Computed values

Ni5Pt [Cmmm], +1% uniaxial strain along [001] by PBE → total magnetic moment per atom 0.60 μB/atom
MoIr9 [P-6m2] by PBE → density of electronic states g(E) within roughly 0.2 eV on either side of the Fermi level 1.049 states/eV per atom
ScRbO2 [P63/mmc], -3% biaxial strain in the (0001) plane by HSEsol → theoretical direct band gap 5.562 eV
Ba2TiZrO6 [P4/mmm], +1% uniaxial strain along [100] by r2SCAN → theoretical direct band gap 2.750 eV